First-principles data

Q: What does r2SCAN+rVV10 give for KTl2AgCl4 in Imma?
A: The field gradient Vzz (K) is -1.29 ×10²¹ V/m², the field gradient's asymmetry (K) is 0.77, the quadrupole coupling size (K) is 1.88 MHz, the highest NQR line (K) is 1.03 MHz, the field gradient Vzz (Ag) is 2.49 ×10²¹ V/m² and the field gradient's asymmetry (Ag) is 0.74.

Task: estimate the r2SCAN meta-GGA result for AgSnNb2S4 in P-3m1, no. 164.
Answer: field gradient Vzz (Ag) -18.9 ×10²¹ V/m², field gradient's asymmetry (Ag) 0.00, field gradient Vzz (Sn) 14.2 ×10²¹ V/m², field gradient's asymmetry (Sn) 0.00, field gradient Vzz (Nb) -4.71 ×10²¹ V/m² and field gradient's asymmetry (Nb) 0.00

Task: estimate the r2SCAN meta-GGA result for Ca2Rh3CuAs4 in P-4m2.
Answer: field gradient Vzz (Ca) -0.51 ×10²¹ V/m², field gradient's asymmetry (Ca) 0.63, quadrupole coupling size (Ca) 0.504 MHz, highest NQR line (Ca) 0.103 MHz, field gradient Vzz (Cu) 1.02 ×10²¹ V/m² and field gradient's asymmetry (Cu) 0.00

Task: estimate the r2SCAN meta-GGA result for LiFeN in Pnma, no. 62.
Answer: field gradient Vzz (Li) 0.126 ×10²¹ V/m², field gradient's asymmetry (Li) 0.55, quadrupole coupling size (Li) 0.122 MHz, highest NQR line (Li) 0.064 MHz, field gradient Vzz (Fe) 7.06 ×10²¹ V/m² and field gradient's asymmetry (Fe) 0.52